{"compound": "alpha-quartz SiO2", "system": "defect pair of an O monovacancy and substitutional F on the O site (V_O–F_O), charge 0, spin 1/2, about C1 symmetry, nucleus: O with 2 Si at 1.61 to 1.62 Å, 3.41 Å from the atom with the most spin", "method": "r²SCAN on HSE06 geometries", "remark": "in a test radical the isotropic part was over 25% off the all-electron value", "isotropic ¹⁷O hyperfine coupling a [MHz]": -35.5, "axial ¹⁷O hyperfine coupling b (A∥ = a + 2b) [MHz]": -2.56}
{"compound": "monoclinic HfO2", "space_group": "P21/c", "system": "vacancy of Hf next to a vacancy of O, charge -3, spin 1/2, on the O site with 3 Hf at a mean 2.08 Å, about C1 symmetry, nucleus: O with 3 Hf at 2.05 to 2.11 Å, 2.11 Å from the atom with the most spin", "method": "hybrid DFT (HSE06)", "isotropic ¹⁷O hyperfine coupling a [MHz]": -7.69, "axial ¹⁷O hyperfine coupling b (A∥ = a + 2b) [MHz]": -3.80, "quadrupole coupling eQVzz/h of ¹⁷O [MHz]": -1.12, "field-gradient asymmetry η": 0.80, "net spin on the atom (in its Voronoi cell) [electrons]": 0.062, "net s spin on the atom (in its PAW sphere) [electrons]": 0.001}
{"compound": "alpha-Al2O3", "space_group": "R-3c", "system": "Zn on Al's site, charge 0, spin 1/2, about C1 symmetry, nucleus: O with 3 Al at 1.83 to 1.92 Å and 1 Zn at 1.94 Å, 2.71 Å from the atom with the most spin", "method": "hybrid DFT (HSE06)", "isotropic ¹⁷O hyperfine coupling a [MHz]": -9.04, "axial ¹⁷O hyperfine coupling b (A∥ = a + 2b) [MHz]": -11.5, "quadrupole coupling eQVzz/h of ¹⁷O [MHz]": 2.69, "field-gradient asymmetry η": 0.79, "net spin on the atom (in its Voronoi cell) [electrons]": 0.064, "net s spin on the atom (in its PAW sphere) [electrons]": 0.002}